First-principles data

Fe<sub>3</sub>PdPt<sub>6</sub> [P2<sub>1</sub>/m, no. 11] was studied in r²SCAN, where its ħω_p equals 4.27 eV, its rms electron group velocity at E<sub>F</sub> equals 4.01 ×10⁵ m/s, its ρλ equals 13.7 ×10⁻¹⁶ Ω m², its smallest principal plasma frequency equals 3.77 eV, its largest principal plasma frequency equals 4.52 eV and its resistivity–mean free path product along the best axis equals 11.0 ×10⁻¹⁶ Ω m².
Within r²SCAN, Hf<sub>6</sub>NbIr<sub>5</sub> [Cmmm, no. 65] is found to have a ħω_p of 4.34 eV, an rms electron group velocity at E<sub>F</sub> of 5.17 ×10⁵ m/s, a ρλ of 14.0 ×10⁻¹⁶ Ω m², a smallest principal plasma frequency of 4.00 eV, a largest principal plasma frequency of 4.88 eV and a resistivity–mean free path product along the best axis of 11.5 ×10⁻¹⁶ Ω m².
Within r²SCAN+rVV10, Sr<sub>2</sub>AlSnSe<sub>5</sub> [Cmc2<sub>1</sub>, no. 36] is found to have a ħω_p of 1.77 eV, an rms electron group velocity at E<sub>F</sub> of 3.40 ×10⁵ m/s, a ρλ of 56.5 ×10⁻¹⁶ Ω m², a smallest principal plasma frequency of 1.40 eV, a largest principal plasma frequency of 2.15 eV and a resistivity–mean free path product along the best axis of 38.1 ×10⁻¹⁶ Ω m².
Within r²SCAN, Ta<sub>4</sub>WRh [P4/mmm, no. 123] is found to have a ħω_p of 5.33 eV, an rms electron group velocity at E<sub>F</sub> of 5.62 ×10⁵ m/s, a ρλ of 11.4 ×10⁻¹⁶ Ω m², a smallest principal plasma frequency of 4.18 eV, a largest principal plasma frequency of 5.82 eV and a resistivity–mean free path product along the best axis of 9.39 ×10⁻¹⁶ Ω m².
Within r²SCAN, Pd<sub>3</sub>Sn<sub>2</sub>Te<sub>2</sub> [P2<sub>1</sub>/c, no. 14] is found to have a ħω_p of 2.83 eV, an rms electron group velocity at E<sub>F</sub> of 4.40 ×10⁵ m/s, a ρλ of 29.5 ×10⁻¹⁶ Ω m², a smallest principal plasma frequency of 2.39 eV, a largest principal plasma frequency of 3.13 eV and a resistivity–mean free path product along the best axis of 25.7 ×10⁻¹⁶ Ω m².
Within r²SCAN, Mo2Cr [Cmcm] is found to have a ħω_p of 4.98 eV, an rms electron group velocity at E<sub>F</sub> of 5.96 ×10⁵ m/s, a ρλ of 12.9 ×10⁻¹⁶ Ω m², a smallest principal plasma frequency of 3.84 eV, a largest principal plasma frequency of 5.52 eV and a resistivity–mean free path product along the best axis of 10.5 ×10⁻¹⁶ Ω m².
Sc<sub>7</sub>Rh<sub>2</sub>S<sub>2</sub> [Imm2, no. 44] was studied in r²SCAN, where its ħω_p equals 1.51 eV, its rms electron group velocity at E<sub>F</sub> equals 1.65 ×10⁵ m/s, its ρλ equals 39.7 ×10⁻¹⁶ Ω m², its smallest principal plasma frequency equals 1.06 eV, its largest principal plasma frequency equals 2.10 eV and its resistivity–mean free path product along the best axis equals 21.7 ×10⁻¹⁶ Ω m².
Within r²SCAN, MgAu<sub>7</sub>Ga<sub>2</sub>Bi<sub>2</sub> [C2/m, no. 12] is found to have a ħω_p of 5.75 eV, an rms electron group velocity at E<sub>F</sub> of 8.38 ×10⁵ m/s, a ρλ of 13.4 ×10⁻¹⁶ Ω m², a smallest principal plasma frequency of 3.88 eV, a largest principal plasma frequency of 6.59 eV and a resistivity–mean free path product along the best axis of 10.7 ×10⁻¹⁶ Ω m².
La6ZnGe2 [Immm] was studied in r²SCAN, where its ħω_p equals 1.37 eV, its rms electron group velocity at E<sub>F</sub> equals 1.66 ×10⁵ m/s, its ρλ equals 48.6 ×10⁻¹⁶ Ω m², its smallest principal plasma frequency equals 1.18 eV, its largest principal plasma frequency equals 1.53 eV and its resistivity–mean free path product along the best axis equals 37.8 ×10⁻¹⁶ Ω m².
Ag<sub>3</sub>Ga<sub>2</sub>Sn [Cmcm, no. 63] was studied in r²SCAN, where its ħω_p equals 6.57 eV, its rms electron group velocity at E<sub>F</sub> equals 9.87 ×10⁵ m/s, its ρλ equals 12.0 ×10⁻¹⁶ Ω m², its smallest principal plasma frequency equals 6.06 eV, its largest principal plasma frequency equals 6.97 eV and its resistivity–mean free path product along the best axis equals 10.5 ×10⁻¹⁶ Ω m².
Ti<sub>3</sub>PdN [Cmcm, no. 63] was studied in r²SCAN, where its ħω_p equals 2.98 eV, its rms electron group velocity at E<sub>F</sub> equals 2.58 ×10⁵ m/s, its ρλ equals 15.4 ×10⁻¹⁶ Ω m², its smallest principal plasma frequency equals 2.59 eV, its largest principal plasma frequency equals 3.43 eV and its resistivity–mean free path product along the best axis equals 13.1 ×10⁻¹⁶ Ω m².
Within r²SCAN, NbGa<sub>2</sub> [Pnma, no. 62] is found to have a ħω_p of 2.78 eV, an rms electron group velocity at E<sub>F</sub> of 3.75 ×10⁵ m/s, a ρλ of 26.2 ×10⁻¹⁶ Ω m², a smallest principal plasma frequency of 2.38 eV, a largest principal plasma frequency of 3.08 eV and a resistivity–mean free path product along the best axis of 23.4 ×10⁻¹⁶ Ω m².